formula & case & method & remark & net Co growth per cycle (300 °C) [atoms/nm²] & net Si growth per cycle (300 °C) [atoms/nm²] & net Co growth per cycle (400 °C) [atoms/nm²] & net Si growth per cycle (400 °C) [atoms/nm²] \\
\hline
thermal ALD of CoSi2 on Si-terminated CoSi2(111) using Co(CO)3(NO) and then SiH3N(CH3)2 & doses: 10 Pa for 2 s then 100 Pa for 10 s, with 5 s purges & a mean-field microkinetic model on optB88-vdW//rev-vdW-DF2 (worse than guessing on published processes) & this model missed its lab check; the model has no sink for the precursor's carbon, so any that stays limits growth; saturation is unsure, as dense layers rebuild the surface; no growth of CoSi2, with solid Si3N4 favoured; that may be false, as this functional puts deposition too far uphill; not yet steady & 0.0054 & 0.011 & 0.00 & 0.00 \\